Calculated properties

CaB2F8 (P-3m1) (+1.6% (0001) biaxial strain) was studied in rev-vdW-DF2, where its lattice constant a equals 5.729 Å, its density equals 2.588 g/cm³, its mean distance to the nearest neighbour equals 1.488 Å, its shortest distance from B to its first shell of neighbours equals 1.375 Å and its longest distance from B to its first shell of neighbours equals 1.432 Å.
Within HSE06+D3, POI3 (Pmn21) is found to have a lattice constant a of 11.78 Å, a lattice constant b of 6.147 Å, a lattice constant c of 5.642 Å, a density of 3.476 g/cm³ and a mean distance to the nearest neighbour of 2.036 Å.
Within r2SCAN+rVV10, PtSnTiS6 (P3m1) (+0.8% (0001) biaxial strain) is found to have a lattice constant a of 3.575 Å, a lattice constant c of 16.83 Å, a density of 4.939 g/cm³, a mean distance to the nearest neighbour of 2.468 Å, a shortest distance from S to its first shell of neighbours of 2.395 Å and a longest distance from S to its first shell of neighbours of 2.549 Å.
Sn3V2Se10 (C2/m) was studied in r2SCAN+D3(BJ), where its lattice constant a equals 13.74 Å, its lattice constant b equals 3.665 Å, its lattice constant c equals 14.51 Å, its density equals 5.678 g/cm³, its mean distance to the nearest neighbour equals 2.577 Å and its β of the conventional cell equals 93.03 °.
Within DFT-r2SCAN, Rh3CaGe2 (P6/mmm) (-3% axial strain in the [0001] direction) is found to have a lattice constant a of 5.701 Å, a lattice constant c of 3.605 Å, a density of 8.084 g/cm³, a mean distance to the nearest neighbour of 2.583 Å, a shortest distance from Ca to its first shell of neighbours of 3.292 Å and a longest distance from Ca to its first shell of neighbours of 3.605 Å.
Ga5Al2P3Sb4 (R3m) was studied in DFT-r2SCAN, where its lattice constant a equals 4.142 Å, its lattice constant c equals 71.06 Å, its density equals 4.636 g/cm³ and its mean distance to the nearest neighbour equals 2.479 Å.
Within DFT-PBEsol, Ni3PdCo3Fe7 (P4mm) is found to have a lattice constant a of 2.582 Å, a lattice constant c of 23.57 Å, a density of 8.981 g/cm³ and a mean distance to the nearest neighbour of 2.459 Å.
In3CuAg4 (P3m1) (+1.6% (11-20) biaxial strain) was studied in DFT-r2SCAN, where its lattice constant a equals 3.132 Å, its lattice constant c equals 18.47 Å, its density equals 9.030 g/cm³, its mean distance to the nearest neighbour equals 2.861 Å, its shortest distance from Cu to its first shell of neighbours equals 2.683 Å and its longest distance from Cu to its first shell of neighbours equals 2.756 Å.